With DFT-PBEsol, we obtain for the (010) surface of Y2PtGa2 in C2/m (8.5 Å film) (remark: doubtful: the cells may differ in a second way, such as a distortion that only some of them made, so their differences needn't come from the stated change) a surface energy of 1.53 J/m2.
With DFT (LDA), we obtain for a Sn<sub>Al</sub> center (8-fold site) in ScCu<sub>4</sub>ZnAl<sub>2</sub> in No. 123 (1 in 8) a density of states within about 0.4 eV of the Fermi level of 0.381 states/eV per atom.
Calculations on In2Ga3As4Sb in I-4m2 with PET-MAD-S 1.6+D3(BJ) (machine-learned potential) yield a lowest optical phonon at the zone centre (negative if imaginary) of 34.16 cm⁻¹.
With DFT (r2SCAN), we obtain for a Mn<sub>V</sub> center in Ta<sub>2</sub>NbVN<sub>4</sub> in No. 187 (1 in 4) (remark: doubtful) a substitution energy of 2.06 eV.